First-principles data

With r2SCAN+rVV10, we obtain for the reaction Ge2H6(g) → GeH3* + GeH3* (dissociative adsorption; the two halves go to facing atoms of two dimer rows) at whichever two nearby dimer atoms give the lowest path (bare Ge and bare Ge) on adsorbate-free Ge(001)-(2×1) (2.56 nm² cell) a product Ge-Ge bond distance (shorter of the two bonds formed) of 2.43 angstrom and a larger of the two new Ge–Ge bond distances in the product structure of 2.43 angstrom.